Au$_2$Zn [Cmc2$_1$, no. 36] | DFT-PBEsol | formation energy from the elements: -0.1 eV per atom
YSc$_2$InN$_4$ [P4/mmm, no. 123], +2% (001) biaxial strain | DFT-r2SCAN | out-of-plane strain normal to (001): -1.234 %
La$_2$Ga$_2$AlAs$_5$ [I$\bar{4}$m2, no. 119] | PET-OMAD-S (machine-learned potential) | average volume per atom: 28 Å^3/atom
magnesium acetylide [P4$_2$/mnm, no. 136] | optB88-vdW | computed E$_g$ (direct): 2.755 eV
TiCo2Al2 [I4/mmm] | SCAN+rVV10 (remark: doubtful: it relaxed to a cell whose proportions differ from the given one's by over 8%) | average volume per atom: 13 Å^3/atom
ordered Zn$_{1.5}$Hg$_{0.5}$WO$_4$ [P1, no. 1], uniaxially strained by -2.4% along [001] | PET-MAD-S 1.6 (machine-learned potential) | average volume per atom: 14 Å^3/atom
ZnHfN$_2$ [I4$_1$/amd, no. 141] | LDA (VWN) | computed E$_g$ (direct): 1.618 eV
Mo$_2$GaC MAX phase | PET-OMat-S (machine-learned potential) (remark: without LO-TO splitting) | highest phonon wavenumber at q = 0 (without LO–TO splitting): 577 cm⁻¹